First-principles data

A tin–zinc defect pair (SnGa–ZnGa) in gallium(III) arsenide (most stable geometry for each charge state) was studied in HSE06, where its lowest eigenvalue of the elastic dipole tensor in charge state 0 (positive for lattice expansion) equals 4.4 eV, its intermediate eigenvalue of the elastic dipole tensor in charge state 0 (positive for lattice expansion) equals 4.7 eV and its largest principal value of the elastic dipole tensor in charge state 0 (positive for lattice expansion) equals 4.8 eV.
Within RPBE, Mg diffusion along the Σ9 (221)[1-10] symmetric tilt grain boundary in fcc Cu (remark: the same calculation in r2SCAN missed its lab check) is found to have a ΔE for moving the solute from its most stable bulk Cu site to the segregation site (negative = downhill) of -0.27 eV.
The etch step (*Si)(*SiH)2SiH + Cl2(g) → (*SiH)2SiHCl + *SiCl (Cl2 breaking the Si-Si back bond) on Si(110) surface with each topmost Si atom bonded to one H atom (simulation box with 1.25 nm² in-plane area) was studied in r2SCAN+rVV10, where its ZPE(product) − ZPE(separated reactants) equals 0.05 eV.
a shorted capacitor of polar (Pca21) ZrO2 (001) between W(110) electrodes (10 cation planes thick, bcc W strained to fit the film, abrupt single-domain model, polarization counted from cubic fluorite) was studied in LDA on r2SCAN+rVV10 geometries (remark: the same calculation in r2SCAN+rVV10 missed its lab check; includes any change in the interface's bonding), where its switching-induced shift of the electron injection barrier (P away from minus toward the electrode) equals -0.26 eV.